In4PAs3 (I-42m)
functional: GGA-PBEsol
remark: without LO-TO splitting
highest phonon wavenumber at q = 0 (without LO–TO splitting): 301 cm^-1

Hf4RuCo (I422, #97)
functional: HSE03
remark: without LO-TO splitting
highest phonon wavenumber at q = 0 (without LO–TO splitting): 247 cm^-1

Rb2NaP (P6_3/mmc, #194), ε_biax = -0.75% in the (0001) plane
functional: PET-OMAD-S (machine-learned potential)
remark: without LO-TO splitting
highest phonon wavenumber at q = 0 (without LO–TO splitting): 176 cm^-1

Rb2TlInO4 (P2/m, #10), ε_biax = -2% in the (010) plane
functional: r²SCAN+D3(BJ)-ATM
remark: without LO-TO splitting
highest phonon wavenumber at q = 0 (without LO–TO splitting): 482 cm^-1

Na4AuBr2Cl (P2/m)
functional: r²SCAN
remark: without LO-TO splitting
highest phonon wavenumber at q = 0 (without LO–TO splitting): 213 cm^-1

Ca4Au2AsP (P2/m, #10)
functional: r²SCAN
remark: without LO-TO splitting
highest phonon wavenumber at q = 0 (without LO–TO splitting): 265 cm^-1

Ag2AlBS4 (I-4), +1.5% biaxial strain in the (001) plane, other dimensions held
functional: r²SCAN
remark: without LO-TO splitting
highest phonon wavenumber at q = 0 (without LO–TO splitting): 582 cm^-1

InAlTe3 (P21/m), +3.6% shear strain between [010] and [001]
functional: HSE06+D3
remark: without LO-TO splitting
highest phonon wavenumber at q = 0 (without LO–TO splitting): 401 cm^-1

YScSe2 (R-3m, #166)
functional: GGA-PBEsol
remark: without LO-TO splitting
highest phonon wavenumber at q = 0 (without LO–TO splitting): 231 cm^-1

γ-MoC (P-6m2, #187), ε_biax = +2% in the (0001) plane
functional: GGA-PBEsol
remark: without LO-TO splitting
highest phonon wavenumber at q = 0 (without LO–TO splitting): 587 cm^-1

As2Te2Se (Immm)
functional: MACE-MPA-0 (machine-learned potential)
remark: without LO-TO splitting
highest phonon wavenumber at q = 0 (without LO–TO splitting): 175 cm^-1

Ca2Rh3As (R-3m, #166), ε_biax = -0.5% in the (0001) plane
functional: PET-OMAD-S (machine-learned potential)
remark: without LO-TO splitting
highest phonon wavenumber at q = 0 (without LO–TO splitting): 281 cm^-1